Computed values

compound, symmetry, case, theory, remark, result
isolated Cr adatom on clean β-Mo2N(001), -, -, r²SCAN+rVV10, this method missed its lab check on barriers; the slab's magnetism may be an artefact, hopping diffusion barrier in the easiest direction 0.440 eV
six-coordinate site of α-AlF3(01-12), -, "top Al atom (originally bonded to 6 F) carrying 2 CO, cell area 1.92 nm²", r²SCAN+rVV10, a state may be metastable, Bader charge of the Al atom 2.63 e; total Bader charge of the ligands -0.04 e; outward displacement of the Al atom -0.05 Å; length of the Al atom's shortest bond to the surface 1.73 Å; number of the Al atom's remaining bonds to the surface 4
4H-SiC, "P63mc, hexagonal", "B_C–Mg_Si, 4H polytype, charge -2, spin 1/2, on the quasi-cubic site of C and the quasi-cubic site of Si, about C3v symmetry, nucleus: Si with 4 C at 1.82 to 1.91 Å, 4.95 Å from the atom with the most spin, mean of 3 alike", DD-PBE0 on HSE06 geometries, -, net spin on the atom (in its Voronoi cell) 0.005 electrons
zinc-blende GaP, F-43m, "Si on Ga's site next to Te on P's site, in its lowest form at each charge", HSE, the pair may not be bound; not checked against measurements, transition level above the valence band top at a hydrostatic volume change of -1.5% (+2/0) 1.468 eV; transition level above the valence band top at a hydrostatic volume change of +1.5% (+2/0) 1.488 eV; transition level above the valence band top at -2% biaxial strain in the (001) plane in the most favourable orientation (+2/0) 1.378 eV; transition level above the valence band top at +2% biaxial strain in the (001) plane in the most favourable orientation (+2/0) 1.354 eV; transition level above the valence band top at -1% strain under uniaxial stress along [110] in the most favourable orientation (+2/0) 1.409 eV; transition level above the valence band top at +1% strain under uniaxial stress along [110] in the most favourable orientation (+2/0) 1.443 eV
gas-phase dissociative electron attachment e⁻ + YCl2(OtBu) → YCl2 + OtBu⁻, -, -, ωB97M-V//ωB97X-D3(BJ), not checked against measurements, thermochemical threshold energy at 0 K 3.41 eV
Ta5N6, "P63/mcm, hexagonal", "V_N–F complex, fluorine with 4 Ta and 4 N in its coordination shell", r²SCAN, "the real crystal is probably full of vacancies, unlike this ideal one", vibrational energy ħω of F in the fixed host (lowest of three modes) 29 meV; vibrational energy ħω of F in the fixed host (middle of three modes) 30 meV; vibrational energy ħω of F in the fixed host (highest of three modes) 48 meV
TS2 of H2O2-mediated oxidation of the Ge-Si bond in the GeH2(SiH3)-SiH3 cluster (SiGe model) in aqueous solution, -, "1 further explicit water, etchant at 1 mol/L, multistep oxidation; at this point: Ge-O forms, Ge-Si breaks and O-O breaks", ωB97M-V/SMD//B3LYP-D4, -, Ge-Si Wiberg bond order (bond to the leaving group) 0.85; intrinsic atomic orbital charge on the central Ge 0.02 e; intrinsic atomic orbital charge on the leaving Si 0.59 e; Ge-O Wiberg bond order (forming bond) 0.09
diamond cubic Si, Fd-3m, "N on Si's site next to interstitial O, net spin 1 μB at charge 0 and 0 μB at charge -1", DD-r²SCAN, "from an extrapolated curve; such barriers missed their lab check, and real ones can be far lower", classical capture barrier from the configuration-coordinate curves (hole capture at charge -1) 0.41 eV
"single Nb atom on free-standing monolayer 1H-MoSe2 with a V_MoSe3 vacancy complex (one Mo and three neighbouring Se, cut from the upper face)", -, "at the site where it settles coming from above, 77 atoms per repeat unit of the sheet", HSE06+rVV10 on r²SCAN+rVV10 geometries, -, highest filled level relative to the vacuum (on the atom's side) -5.62 eV; lowest empty level relative to the vacuum (on the atom's side) -4.83 eV
layered hexagonal (held flat) GaN with Be on 8.33% of the cation sites and Si on 8.33% of the cation sites, -, "stress-free, one quasi-random Ga40Be4Si4N48 cell", HSE06 on r²SCAN+rVV10 geometries, not checked against measurements, highest filled level relative to the wurtzite phase's (aligned at the anions) 0.38 eV; lowest empty level relative to the wurtzite phase's (aligned at the anions) -0.07 eV
silicon nitride wet-etch step in which H2O cleaves the Si-N bond of the model cluster Si(NH2)2(OH)-NHSiH3 in aqueous solution, -, "pure water, 6 explicit water molecules added, via the associative pathway", B3LYP-D4/C-PCM, this method missed its lab check; ωB97M-V's Si-N barriers are far below those from measured etch rates, Gibbs energy rise at 25 °C (between the two points that set ωB97M-V's barrier) 45.9 kJ/mol
the product complex of the gas-phase ligand exchange WH3Cl3 + AlH3 → WH4Cl2 + AlH2Cl, -, singlet, ωB97M-V//ωB97X-D3(BJ), not checked against measurements, enthalpy at 298 K relative to the separated reactants -222.3 kJ/mol
Ni_6 cluster supported on a MoTe2 monolayer, -, -, r²SCAN+rVV10, "this method missed its lab check; reactions weren't searched for, so a lower one may exist", "energy of a form that breaks surface bonds, relative to the lowest intact form -4.83 eV"
amorphous form of Ga2O3, -, "Ga atom (bonded to 4 O; 3.77 Å from the defect) at an O vacancy holding one H (charge -1; as H on metal; the missing O was bonded to 3 Ga; nearest metals Ga at 1.4 Å, Ga at 1.7 Å, Ga at 2.1 Å, Ga at 3.1 Å and Ga at 3.5 Å)", LAK on r²SCAN geometries, such values missed their lab check; a learned potential made the glass; metals trap two of the electrons, quadrupole coupling C_Q of ⁷¹Ga -20.2 MHz
α-Al2O3, "R-3c, rhombohedral", "Cl_O–Y_Al, charge +2, spin 1/2, about C1 symmetry, nucleus: Cl with 3 Al at 2.15 to 2.25 Å and 1 Y at 2.55 Å, part of the defect, 6.12 Å from the atom with the most spin", HSE, -, net spin on the atom (in its Voronoi cell) 0.002 electrons; net p spin on the atom (in its PAW sphere) 0.002 electrons
ZnO, -, "Na_Zn–S_O, ground-state structure at each charge state q", DD-r²SCAN, the pair may not be bound; its two charges lie on unlike sites or axes; not checked against measurements, transition level above valence band (+1/-1) 1.25 eV; pressure coefficient of the transition level's height above the valence band (+1/-1) -8 meV/GPa; pressure coefficient of the transition level's depth below the conduction band (+1/-1) 24 meV/GPa
rock-salt MgO with 1 Zr for Mg and 1 Mg vacancy in 16 formula units, -, "lowest arrangement found, stress-free, space group I4/mmm, pseudocubic axes a ≤ b ≤ c", GGA-PBEsol, not checked against measurements, lattice constant a 4.237 Å; lattice constant b 4.237 Å; lattice constant c 4.273 Å; volume per formula unit 19.18 Å³
pristine p(2×2)-reconstructed Ge(100) with buckled dimers, -, "surface Ge atom (bonded to 3 Ge, and to N of the adsorbate; 0.5 Å below the adsorbate-free surface's top heavy atom) beside the adsorbed product of the step NH3 → NH2* + H* (NH3 dissociates at a bond to H), coverage 0.78 × 10¹⁴ cm⁻²", HSE06 ΔSCF on r²SCAN+rVV10 geometries, a 3p hole stands in for the 3d one; the product may have lower forms, "core-level Ge 3d5/2 binding energy (from the vacuum level of the adsorbate-free surface, calibrated to one measured line) 34.07 eV; core-level Ge 3d5/2 binding-energy shift (relative to the substrate's own line) 0.25 eV"
clean (110) surface of InP, -, "reaction GaCl3(g) → GaCl2* + Cl* (dissociative adsorption; GaCl2 goes to the P atom and Cl to the In atom) at two top atoms that face each other across a trough (bare In and bare P), surface supercell of 1.47 nm²", rev-vdW-DF2//r²SCAN+rVV10, not checked against measurements, "adsorption energy before reaction (negative if bound) -2.25 eV; reaction energy (from the separated reactants to the product, at the best site found) -0.87 eV"
reaction SiH3N(CH3)2* → SiH2N(CH3)2* + H* on Si-terminated C54-TiSi2(111) precovered with 3.9 (Cp) per nm², -, A = 1.82 nm², harmonic transition-state theory on RPBE//rev-vdW-DF2, "the layer has a lower arrangement that the search missed; getting through the layer probably has a higher barrier; may be too fast, as any rise to the separated fragments isn't counted", "log10 of the reaction probability per collision from the gas (300 °C, if the layer doesn't block it) -22.3"
a-SiO2 (4.1 OH/nm²), -, "reaction O-H* + O-Mg(EtCp)* → (O)2Mg* + EtCpH (later ligand exchange; following O-H* + Mg(EtCp)2 → O-Mg(EtCp)* + EtCpH; the grafted Mg is bonded to one O and one OH of the surface), simulation cell of area 1.45 nm²", HSE06-D3(BJ)//r²SCAN+rVV10, r2SCAN+rVV10 missed its lab check on barriers; one patch of a glass that a learned potential made, "activation barrier (largest rise from a minimum to a saddle) 0.69 eV; reverse barrier (from the adsorbed products) 0.54 eV; overall barrier (largest rise from any state to a later one, desorption included) 2.24 eV"
bare Mo(110), -, "band of the antisymmetric Si-C stretch of CH3 bonded to Mo and Si (one mode per cell) at the reacting site after the step SiMe3(NMe2) → SiMe3* + NMe2*, 1.1 nm² cell", r²SCAN+rVV10, the product may have lower forms, mean length of the stretching bonds 1.921 Å; Cartesian force constant between the bond's two atoms (along the bond) 9.9 eV/Å²
"the aqueous conversion of [MnBr(H2O)5]⁺ (octahedral, sextet) to [MnBr(H2O)6]⁺ (pentagonal bipyramidal, sextet)", -, balanced by liquid water, PBE0-D3(BJ)/SMD//B3LYP-D4 with no outer waters, not checked against measurements, standard Gibbs energy change at 25 °C 33.8 kJ/mol
interstitial O near the interface of monoclinic HfO2(001) on amorphous SiO2, -, "0.3 Å into the monoclinic HfO2 from interface 2, bonded to 2 O at charge +2, bonded to 2 Hf + 1 Si at charge -2", r²SCAN, one site in one model; the same calculation in HSE06 missed its lab check, transition level above valence band of monoclinic HfO2 (0/-2) 1.69 eV
amorphous In-Ga oxide (In:Ga = 2:1), -, "H atom (neighbours In at 1.84 Å (which has 5 O), In at 1.98 Å (5 O); nearest O at 2.40 and 2.63 Å) at interstitial H (charge -1; as H on metal; nearest metals In at 1.8 Å, In at 2.0 Å, Ga at 2.7 Å, In at 3.5 Å and In at 3.6 Å)", LAK on r²SCAN geometries, "such values missed their lab check, which had only other elements; a learned potential made the glass; usually not the lowest form at this charge; includes a lasting rearrangement of the glass", quadrupole coupling C_Q of ²H 0.043 MHz; field-gradient asymmetry η 0.55
amorphous GaZnO_x (Ga/Zn = 1/1), -, "Ga atom (bonded to 4 O; 3.94 Å from the defect) at an O vacancy holding one H (charge -1; as H on metal; the missing O was bonded to 1 Ga and 2 Zn; nearest metals Zn at 1.5 Å, Zn at 2.1 Å, Ga at 2.7 Å, Ga at 2.9 Å and Ga at 3.4 Å)", HSE06 on r²SCAN geometries, such values missed their lab check; a learned potential made the glass; metals trap two of the electrons, quadrupole coupling C_Q of ⁷¹Ga 15.7 MHz
the reactant complex of the gas-phase abstraction Al(C2H5)3 + NH2 → Al(C2H4)(C2H5)2 + NH3, -, doublet, ωB97M-V//ωB97X-D3(BJ), not checked against measurements, enthalpy at 298 K relative to the separated reactants -165.6 kJ/mol
"Y,Gd-codoped t-ZrO2 (P42/nmc) with 3.12% Y and 3.12% Gd on the cation sublattice and 1.56% of O sites vacant for charge compensation", -, "no applied stress, one SQS realization with cell contents Zr30YGdO63", r²SCAN+rVV10, -, volume per cation site 33.75 Å³
zincblende ZnS, -, As_Zn, G₀W₀@r²SCAN + r²SCAN relaxation energies, a charge may not be stable; an unsure finite-size correction; the host's gap may be too narrow; not converged with the cell's size; not checked against measurements, transition level above valence band (+3/+2) 0.30 eV
"TiN(111), with a full layer of NH in the places of the next N", -, "surface N atom (bonded to H and Ti, and to N of the adsorbate; 1.1 Å above the adsorbate-free surface's top heavy atom) beside adsorbed atomic N, coverage 1.08 per nm²", r²SCAN on r²SCAN+rVV10 geometries, an idealized termination; a bond of the surface opens, "Bader charge of N (ground state) -0.68 e; Bader charge of N (with the core hole, counting its charge) -0.84 e"
gas-phase ligand-exchange reaction Pt(CH3)2(CO)2 + AlH3 → PtH(CH3)(CO)2 + AlH2(CH3), -, -, ωB97M-V//ωB97X-D3(BJ), not checked against measurements; a lower saddle may exist, "activation enthalpy at 298 K (from separated reactants, singlet path) -33.9 kJ/mol"
amorphous Al2O3 layer between (001)-oriented TaN electrodes, -, mean line of the regular O atoms 3 to 5.5 Å from the metal in the amorphous Al2O3 in a stack, PBEsol on r²SCAN geometries, "one small model of the interface; the stack has a lower, rebuilt form", standard deviation over atoms of the initial-state O 1s shift 0.40 eV